| compound | space group | theory | result |
|---|---|---|---|
| Sn3SSe2Te3 | P3m1, trigonal | rVV10 | ρ 5.978 g/cm3; mean nearest-neighbour (NN) spacing 2.901 Å; unit cell dimension a 4.151 Å; average nearest-neighbor distance at the 6-coordinate Sn site 2.934 Å |
| Cu2Ga2STe3 | C2 | DFT-r2SCAN | ρ 5.678 g/cm3; mean nearest-neighbour (NN) spacing 2.413 Å; unit cell dimension a 12.95 Å; b 5.866 Å; lattice parameter c 5.848 Å; conventional-cell β 116.2 ° |
| Li3MgZn6Al2 | R3m, rhombohedral | DFT-r2SCAN | ρ 4.261 g/cm3; mean nearest-neighbour (NN) spacing 2.706 Å; unit cell dimension a 5.128 Å; lattice parameter c 25.23 Å; mean nearest-neighbour (NN) distance of magnesium for a coordination number of 16 3.052 Å; mean nearest-neighbour (NN) distance of lithium for a coordination number of 16 3.042 Å |
| MgCd3In2Bi2 | Fmmm, orthorhombic | DFT-r2SCAN | ρ 8.056 g/cm3; mean nearest-neighbour (NN) spacing 3.102 Å; unit cell dimension a 8.757 Å; b 8.790 Å; lattice parameter c 10.81 Å; mean nearest-neighbour (NN) distance of magnesium for a coordination number of 12 3.354 Å |